compound & symmetry & functional & result \\
\hline
La2Mg4RhCu & Amm2 & r2SCAN meta-GGA & number of electrons in occupied 3d states per Cu atom 9.8; mean energy of the filled copper 3d states measured from the Fermi level -3.22 eV \\
VSiO$_{9}$P$_{2}$ & P4/ncc & r2SCAN+U & number of electrons in occupied 2p states per O atom 4.9; barycentre of the filled part of the O 2p band referenced to the valence band edge E$_{v}$ -4.65 eV \\
AcNbO4 & I41/a & r2SCAN meta-GGA & number of electrons in occupied 6d states per Ac atom 1.0; barycentre of the filled part of the Ac 6d band referenced to the valence band edge E$_{v}$ -2.41 eV; number of electrons in occupied 5f states per Ac atom 0.4; barycentre of the filled part of the Ac 5f band referenced to the valence band edge E$_{v}$ -1.78 eV; number of electrons in occupied 4d states per Nb atom 2.6; barycentre of the filled part of the Nb 4d band referenced to the valence band edge E$_{v}$ -2.85 eV \\
Y2AgP2O & C2/m & r2SCAN meta-GGA & number of electrons in occupied 2p states per O atom 4.9; barycentre of the filled part of the O 2p band referenced to the valence band edge E$_{v}$ -4.94 eV \\
C$_{14}$H$_{15}$FeNO$_{2}$ & P2$_{1}$ & r2SCAN+rVV10 & number of electrons in occupied 2p states per C atom 2.8; barycentre of the filled part of the C 2p band referenced to the valence band edge E$_{v}$ -5.45 eV; number of electrons in occupied 2p states per O atom 4.5; barycentre of the filled part of the O 2p band referenced to the valence band edge E$_{v}$ -4.62 eV \\
K$_{3}$Se$_{2}$S & P$\bar{6}$2m & r2SCAN+rVV10 & number of electrons in occupied 3p states per K atom 6.0; barycentre of the filled part of the K 3p band referenced to the valence band edge E$_{v}$ -13.57 eV; number of electrons in occupied 4p states per Se atom 4.8; barycentre of the filled part of the Se 4p band referenced to the valence band edge E$_{v}$ -1.80 eV; number of electrons in occupied 3p states per S atom 4.8; barycentre of the filled part of the S 3p band referenced to the valence band edge E$_{v}$ -2.19 eV \\
La2Rh4BiSb3 & P-4m2 & r2SCAN meta-GGA & number of electrons in occupied 5p states per Sb atom 3.3; mean energy of the filled antimony 5p states measured from the Fermi level -3.77 eV \\
AuPtY$_{2}$ & Fm$\bar{3}$m & r2SCAN meta-GGA & number of electrons in occupied 4d states per Y atom 2.1; mean energy of the filled yttrium 4d states measured from the Fermi level -2.83 eV; number of electrons in occupied 5d states per Pt atom 9.0; mean energy of the filled platinum 5d states measured from the Fermi level -3.34 eV; number of electrons in occupied 5d states per Au atom 9.6; mean energy of the filled gold 5d states measured from the Fermi level -5.25 eV \\
IrV$_{6}$Ge & Pm$\bar{3}$ & r2SCAN meta-GGA & number of electrons in occupied 3d states per V atom 4.0; mean energy of the filled vanadium 3d states measured from the Fermi level -1.84 eV; number of electrons in occupied 5d states per Ir atom 7.8; mean energy of the filled iridium 5d states measured from the Fermi level -4.06 eV; number of electrons in occupied 4s states per Ge atom 1.4; mean energy of the filled germanium 4s states measured from the Fermi level -9.91 eV \\
FeLu$_{6}$Sb$_{2}$ & P$\bar{6}$2m & r2SCAN meta-GGA & number of electrons in occupied 5s states per Sb atom 1.4; mean energy of the filled antimony 5s states measured from the Fermi level -10.00 eV; number of electrons in occupied 5p states per Sb atom 3.8; mean energy of the filled antimony 5p states measured from the Fermi level -3.21 eV \\
Au$_{5}$Cs$_{8}$I & I$\bar{4}$ & r2SCAN meta-GGA & number of electrons in occupied 5p states per Cs atom 6.0; mean energy of the filled cesium 5p states measured from the Fermi level -10.90 eV; number of electrons in occupied 5d states per Au atom 9.9; mean energy of the filled gold 5d states measured from the Fermi level -4.29 eV; number of electrons in occupied 5p states per I atom 5.7; mean energy of the filled iodine 5p states measured from the Fermi level -4.65 eV \\
C12H8N2O4Pd & P21/c & r2SCAN+rVV10 & number of electrons in occupied 2p states per N atom 3.4; barycentre of the filled part of the N 2p band referenced to the valence band edge E$_{v}$ -5.66 eV; number of electrons in occupied 1s states per H atom 0.7; barycentre of the filled part of the H 1s band referenced to the valence band edge E$_{v}$ -6.30 eV; number of electrons in occupied 4d states per Pd atom 8.6; barycentre of the filled part of the Pd 4d band referenced to the valence band edge E$_{v}$ -1.88 eV \\
BaSi$_{6}$ & Cmcm & r2SCAN meta-GGA & number of electrons in occupied 5p states per Ba atom 5.9; mean energy of the filled barium 5p states measured from the Fermi level -14.31 eV; number of electrons in occupied 3p states per Si atom 2.9; mean energy of the filled silicon 3p states measured from the Fermi level -4.52 eV \\
MgPdAgGe & F-43m & r2SCAN meta-GGA & number of electrons in occupied 4p states per Ge atom 3.4; mean energy of the filled germanium 4p states measured from the Fermi level -3.58 eV \\
Al$_{2}$La$_{4}$S & C2/m & r2SCAN meta-GGA & number of electrons in occupied 5d states per La atom 2.1; mean energy of the filled lanthanum 5d states measured from the Fermi level -1.56 eV; number of electrons in occupied 4f states per La atom 0.1; mean energy of the filled lanthanum 4f states measured from the Fermi level -1.41 eV; number of electrons in occupied 3p states per Al atom 2.2; mean energy of the filled aluminum 3p states measured from the Fermi level -1.15 eV \\
CrIn$_{2}$BiO$_{6}$ & R3 & r2SCAN+U & number of electrons in occupied 5p states per In atom 0.7; barycentre of the filled part of the In 5p band referenced to the valence band edge E$_{v}$ -4.07 eV; number of electrons in occupied 3d states per Cr atom 4.1; barycentre of the filled part of the Cr 3d band referenced to the valence band edge E$_{v}$ -2.12 eV; number of electrons in occupied 2p states per O atom 5.0; barycentre of the filled part of the O 2p band referenced to the valence band edge E$_{v}$ -3.12 eV \\
GaIn$_{2}$Mg$_{4}$ & Immm & r2SCAN meta-GGA & number of electrons in occupied 4p states per Ga atom 3.5; mean energy of the filled gallium 4p states measured from the Fermi level -2.37 eV \\
monoclinic Mo$_{2}$Ag$_{2}$O$_{7}$ & - & r2SCAN meta-GGA & number of electrons in occupied 4d states per Ag atom 9.8; barycentre of the filled part of the Ag 4d band referenced to the valence band edge E$_{v}$ -1.58 eV; number of electrons in occupied 4d states per Mo atom 3.4; barycentre of the filled part of the Mo 4d band referenced to the valence band edge E$_{v}$ -5.07 eV; number of electrons in occupied 2p states per O atom 4.8; barycentre of the filled part of the O 2p band referenced to the valence band edge E$_{v}$ -3.61 eV \\
Y$_{8}$CAs$_{4}$S$_{3}$ & R$\bar{3}$m & r2SCAN meta-GGA & number of electrons in occupied 4d states per Y atom 2.0; number of electrons in occupied 2p states per C atom 3.4; mean energy of the filled carbon 2p states measured from the Fermi level -1.96 eV; number of electrons in occupied 4s states per As atom 1.5; mean energy of the filled arsenic 4s states measured from the Fermi level -11.05 eV; number of electrons in occupied 4p states per As atom 4.0 \\
MgCaSiO$_{4}$ & Pnma & r2SCAN meta-GGA & number of electrons in occupied 3p states per Si atom 0.9; barycentre of the filled part of the Si 3p band referenced to the valence band edge E$_{v}$ -3.62 eV; number of electrons in occupied 2p states per O atom 5.3; barycentre of the filled part of the O 2p band referenced to the valence band edge E$_{v}$ -2.05 eV \\
VHfAgO$_{5}$ & C2/c & r2SCAN meta-GGA & number of electrons in occupied 4d states per Ag atom 9.9; barycentre of the filled part of the Ag 4d band referenced to the valence band edge E$_{v}$ -1.37 eV; number of electrons in occupied 5d states per Hf atom 1.7; barycentre of the filled part of the Hf 5d band referenced to the valence band edge E$_{v}$ -3.96 eV; number of electrons in occupied 3d states per V atom 2.9; barycentre of the filled part of the V 3d band referenced to the valence band edge E$_{v}$ -4.45 eV \\
Cu$_{3}$Ni$_{4}$Fe & I4/mmm & r2SCAN meta-GGA & number of electrons in occupied 3d states per Fe atom 6.6; mean energy of the filled iron 3d states measured from the Fermi level -3.53 eV; number of electrons in occupied 3d states per Ni atom 8.9; mean energy of the filled nickel 3d states measured from the Fermi level -1.83 eV; number of electrons in occupied 3d states per Cu atom 9.7; mean energy of the filled copper 3d states measured from the Fermi level -3.05 eV \\
ordered MnHf$_{0.5}$Ti$_{0.5}$O$_{3}$ & R3 & r2SCAN+U & number of electrons in occupied 2p states per O atom 5.0; barycentre of the filled part of the O 2p band referenced to the valence band edge E$_{v}$ -3.52 eV \\
Cm$_{2}$SiO$_{4}$(CO$_{3}$) & P$\bar{1}$ & r2SCAN meta-GGA & number of electrons in occupied 2p states per C atom 1.4; barycentre of the filled part of the C 2p band referenced to the valence band edge E$_{v}$ -6.51 eV; number of electrons in occupied 2p states per O atom 4.9; barycentre of the filled part of the O 2p band referenced to the valence band edge E$_{v}$ -3.05 eV \\